DFT results

Task: estimate the r2SCAN result for LiZn2Al2AsS4 (C2).
Answer: K_0 63 GPa

Q: What does r2SCAN, without spin-orbit coupling, averaged at 300 K, over all directions give for BeGa23Nb5PO48 (Cm)?
A: The average effective mass of holes is 24.19 m_e.

Q: What does r2SCAN+rVV10 give for Rh4Zr3Te4 (P-43m)?
A: The formation energy is -0.94 eV atom⁻¹.

Task: estimate the LDA result for LuZr3N4 (Pm-3m).
Answer: magnetization M 0.00 μB/atom

Task: estimate the r2SCAN result for the (0001) surface plane of Zr3Nb2Ga3B (P63/mcm).
Answer: surface energy γ 2.15 J/m2

Task: estimate the RPA on RPBE's orbitals, for r2SCAN's lowest face result for HfAl2Ge (I4/mmm).
Answer: E_surf (RPA) 1.20 J/m2

Q: What does r2SCAN give for the (10-11) surface plane of AcAl2 (P6/mmm)?
A: The work function φ is 3.54 eV.

Task: estimate the r2SCAN result for LaMoS3 (R-3).
Answer: D_calc 3.88 g/cc, formation energy with respect to competing phases 359 meV/atom and cohesion energy 5.03 eV atom⁻¹

Task: estimate the r2SCAN+rVV10 result for Sr3Sc4Zn10 (P-6m2) (remark: the magnetic order is undecided).
Answer: magnetization M 0.04 μB/atom

Q: What does PBEsol give for Hf2Nb3BeGeSi2 (Pnma)?
A: The D_calc is 8.97 g/cc, the formation energy with respect to competing phases is 9 meV/atom and the N(E_F) is 0.30 per eV per atom.

Task: estimate the r2SCAN result for monoclinic HfO2 (P21/c).
Answer: donor level depth E_C − E_D (hydrogenic model) 133.5 meV, a_B* of a hydrogen-like donor 3.2 angstrom and static relative permittivity ε_r screening a point charge 17.5

Q: What does r2SCAN give for the (201) surface plane of MnFe6Al (Cmmm)?
A: The surface energy γ is 2.48 J/m2.

Task: estimate the a learned potential, on slabs that it relaxed and DFT didn't result for KNiO2 (C2/m).
Answer: Wulff-averaged surface energy from slabs optimized by a machine learning interatomic potential without DFT relaxation 0.42 J/m2, surface area share of the dominant form in the equilibrium morphology (slabs relaxed by ML potential, not DFT) 63 %, equilibrium crystal shape (ECS) flatness (slabs relaxed by ML potential, not DFT) 1.78, Wulff shape elongation (MLIP-relaxed slabs, no DFT relaxation) 2.49 and ECS sphericity from MLFF-relaxed slabs without DFT relaxation 0.75

Q: What does r2SCAN give for TaMnAl5Si (P4/mmm)?
A: The formation energy is -0.21 eV atom⁻¹.

Task: estimate the r2SCAN+rVV10 result for Sr2YN2 (R-3m).
Answer: D_calc 4.36 g/cc, formation energy with respect to competing phases 62 meV/atom, cohesion energy 4.75 eV atom⁻¹ and N(E_F) 0.15 per eV per atom

Q: What does evGW0 from r2SCAN give for K2CuVSe4 (Fddd)?
A: The evGW0 direct band gap is 2.40 eV.

Q: What does r2SCAN give for the (010) surface plane of Ca3Eu2C3P2 (Pnma) (remark: on (010), with the saddle 0.66 eV below the gas)?
A: The activation barrier E_a for dissociative adsorption of NH3(g) calculated with the r2SCAN functional is 0.00 eV.

Task: estimate the r2SCAN result for Pb12O17 (P2/m).
Answer: D_calc 8.96 g/cc and cohesion energy 3.95 eV atom⁻¹

Q: What does r2SCAN give for La2YB3O9 (C2/c)?
A: The formation energy is -3.32 eV atom⁻¹.

Q: What does r2SCAN+D4 give for Mo7S13 (Pmma)?
A: The maximum local moment m_max is 0.43 Bohr magnetons, the net magnetization is 0.00 T, the magnitude of the spin polarisation of the Fermi-level density of states is 0.00 % and the FM stabilisation energy against the most favourable competing order is -25 meV per magnetic atom.

Q: What does r2SCAN+rVV10 give for the (110) surface plane of Zr14NbAg2Hg2Sn (P42/m)?
A: The surface energy γ is 2.04 J/m2.

Q: What does r2SCAN give for the (10-1) surface plane of HfZr2Ni2 (C2/m) (nonmagnetic calculation)?
A: The work function φ is 3.26 eV.

Task: estimate the the study of a defect in HSE06 (with r2SCAN+rVV10's lattice and size correction) result for Sb on Te's site in Al2Te3 (Cc).
Answer: HSE06 donor ionization energy 1.53 eV, defect acceptor ionization energy E_A − E_V calculated with HSE06 1.21 eV and HSE06 depth of the defect's deepest level from the nearer band edge 0.90 eV

Task: estimate the PBEsol result for the (010) surface plane of Ca2ZnGeO5 (Pnma).
Answer: surface energy γ 0.64 J/m2

Q: What does r2SCAN give for Ag2(BF4)F2 (Pmc21)?
A: The shear modulus is 9 GPa and the E is 24 GPa.

Task: estimate the r2SCAN+rVV10 result for the (111) surface plane of BaSrI4 (P212121).
Answer: surface energy γ 0.31 J/m2

Q: What does r2SCAN give for the (110) surface plane of AgHF2 (Pa-3)?
A: The surface energy γ is 0.25 J/m2.

Q: What does r2SCAN+D4 give for LiPt (P-6m2)?
A: The formation energy is -0.62 eV atom⁻¹.

Q: What does r2SCAN give for the (411) surface plane of Zr4TiAgIn2 (I4/mcm)?
A: The surface energy γ is 1.59 J/m2.

Task: estimate the r2SCAN result for the (10-1) surface plane of Ti4Os5Ge (P21/m).
Answer: work function φ 3.90 eV

Task: estimate the r2SCAN result for Ho4PtAl (F-43m).
Answer: K_0 71 GPa

Task: estimate the r2SCAN result for the (201) surface plane of Hf2ZrTa2Fe2Os5Ir3Al5 (C2) (nonmagnetic calculation).
Answer: surface energy γ 2.80 J/m2